DFT results

| Formula | Functional | Remark | log10 of the desorption rate constant in s⁻¹ at 200 °C | log10 of the desorption rate constant in s⁻¹ at 300 °C | log10 of the desorption rate constant in s⁻¹ at 400 °C |
|---|---|---|---|---|---|
| Ti(C6H6)2 adsorbed on Si-terminated C54-TiSi2(111) | detailed balance with unit sticking on rev-vdW-DF2 | this method missed its lab check on binding energies | 7.1 | 8.8 | 10.0 |
| CH3F adsorbed on Ni/Si-terminated NiSi(010) (axes b < a < c) | detailed balance with unit sticking on optB88-vdW//rev-vdW-DF2 | the same calculation in rev-vdW-DF2 missed its lab check on binding energies | 11.8 | 12.1 | 12.3 |
| cyclo-CH2CH2CH2CH2CHCH adsorbed on Mo(111) | detailed balance with unit sticking on r2SCAN+rVV10//rev-vdW-DF2 | the same calculation in rev-vdW-DF2 missed its lab check on binding energies | -2.7 | 0.9 | 3.4 |
| CHCOH* on Ru(0001) | detailed balance with unit sticking on RPBE//rev-vdW-DF2 | the same calculation in rev-vdW-DF2 missed its lab check on binding energies | -10.9 | -5.9 | -2.4 |